DFT results

At the DFT-PBEsol level, the (100) surface of Sr2Pd2Ag in P4/mbm, No. 127 (slab thickness = 14.8 Å) shows a surface energy per unit area of 0.8 J m-2. According to DFT-PBEsol, the Zn_{Al} defect (next to 5 As and 1 P) in GaAl6P3As4 in C2/m, No. 12 (substitution level 1/18) has a unit-cell edge length a of 12.17 Å, a b-axis length of 3.622 Å, a lattice parameter c of 10.99 Å, a ⟨d⟩ from the doped site to its 6 NNs of 2.621 Å and a relative change in volume per atom of -0.133 %. According to DFT-HSE06, KRbSn2S3 in R-3m, No. 166 has a crystal density of 3.045 g/cm3, an average nearest-neighbor distance of 2.812 Å, a unit-cell edge length a of 7.502 Å, a lattice parameter c of 15.38 Å and an average distance between S and its 2 nearest neighbours of 2.516 Å. At the DFT-r2SCAN level, the Br_{Te} defect (site 3 of 3) in La6GeTe5 in C2/m, No. 12 (substitution level 1/15) shows a density of states within about 0.4 eV of the Fermi energy of 0.566 states/eV per atom. According to DFT-PBEsol, the Ni_{Pt} defect (site 3 of 4) in Pt9Pd2Au in P4/mmm, No. 123 (substitution level 1/36) has a density of states within about 0.4 eV of the Fermi energy of 1.437 states/eV per atom, a degree of spin polarisation around EF of -3.24 % and a maximum atom-resolved spin moment of 0.679 μ_B. According to GAM, the (11-20) surface of BeHfSi in P6_3/mmc, No. 194 (slab thickness = 9.2 Å) has a surface energy per unit area of 3.0 J m-2. According to mBEEF, Ti2NbSi2 in P4/mbm, No. 127 has a power reflection coefficient at 589 nm of 51.07 %, a real refractive index (589 nm) of 3.409, an Im(ñ) at 589 nm of 2.903, a real refractive index (193 nm) of 1.950 and an Im(ñ) at 193 nm of 2.515. According to PBEsol+DMFT, As substituting for Fe (next to 8 Fe) in Fe11Si5 in Pm-3m (1 in 22) has a maximum dynamically screened moment of a d shell in the paramagnetic state of 2.409 μ_B and a largest unscreened (instantaneous) d-shell local moment of 2.650 μ_B. At the rev-vdW-DF2 level, the P_{O} defect (site 2 of 4) in ScTaO4 in Pmn2_1, No. 31 (substitution level 1/16) shows a total magnetization of the cell of 1 μ_B and a maximum atom-resolved spin moment of 0.336 μ_B. At the DFT-PBEsol level, a neutral In vacancy (4-fold site) in In2GaAlO6 in P1 (30-atom cell, from the pure elements) (remark: doubtful: two programs disagree under PBEsol) shows a formation energy E_f of 7.6 eV. At the DFT-r2SCAN level, Br substituting for Te (4-fold site) in SrTe3 in P-421m (1 in 24) shows a computed largest Eg near the Fermi energy of 0.781 eV and a computed E_LUMO − E_HOMO of 0.000 eV. According to DD-RSH-CAM, the Sn_{S}⁰ defect (site 3 of 3) in Zr2Sn2S3Se5 in P3m1, No. 156 (36 atoms per supercell) (remark: doubtful: the moment doesn't fit the electron count, so bands are partly filled on this k-mesh) has a computed E_LUMO − E_HOMO of 0.000 eV, a total magnetization of the cell of 2.5 μ_B and a maximum atom-resolved spin moment of 0.479 μ_B. At the DFT-r2SCAN level, the (110) surface of δ-PtBi2 (slab thickness = 8.6 Å) (remark: doubtful) shows a density of states within about 0.2 eV of the Fermi energy of 0.457 states/eV per atom. According to DFT-HSE06, the (001) surface of BaIrP in Cmce, No. 64 (slab thickness = 11.5 Å) has a computed energy gap of 0.0 eV. At the DFT-r2SCAN level, the (100) surface of Ga5P2As2Sb in C2, No. 5 (slab thickness = 17.9 Å) shows a computed energy gap of 1.3 eV. According to DFT-HSE06, a (100) surface slab of TlHBr2 (with a thickness of about 7 Å, orientation given in the ordered crystal's own axes) has an electron affinity of 3.0 eV. According to SevenNet-l3i5 (machine-learned potential), NaMgCuF6 in P312, No. 149 has an E_f of -2.5 eV/atom. According to DFT-PBEsol, the Pb_{Cr} defect in C15 NbCr2 (substitution level 1/16) has a substitution energy of 1.8 eV. According to BEEF-vdW, LaRhGa4Ge2 in P4/mmm, No. 123 has a computed energy gap of 0.0 eV. According to PBEsol+DMFT, the (11-20) surface of Ru3PtAl4 in R-3m, No. 166 (slab thickness = 8.4 Å) has a maximum dynamically screened moment of a d shell in the paramagnetic state of 0.127 μ_B, a largest unscreened (instantaneous) d-shell local moment of 1.435 μ_B and a ratio of the quasiparticle effective mass to the band mass of 1.140. According to PBEsol+D3(BJ), AuAlS2 in C2/m, No. 12 has a volume of 19 Å^3/atom. At the DFT-r2SCAN level, Mn substituting for Te in alpha-TeO2 in P41212 (1 in 16) (remark: doubtful) shows a substitution energy of -1.2 eV. According to DFT-PBEsol, a (110) surface slab of CrTi2Te4 (with a thickness of about 7 Å, orientation given in the ordered crystal's own axes) has a total magnetic moment per atom of 0.5 μB per atom. At the DFT-HSE06 level, a (110) surface slab of FrTlCl3 (thickness of about 8 Å, with substitution of the outermost Cl by Br) shows a computed energy gap of 2.5 eV.